Calculated properties

According to DFT-r2SCAN, Mn4CuAl3 [I4/mmm] has a formation energy of -0.21 eV per atom.

According to r²SCAN+rVV10, Cs2GeI6 [Fm-3m] has a formation energy of -0.93 eV per atom.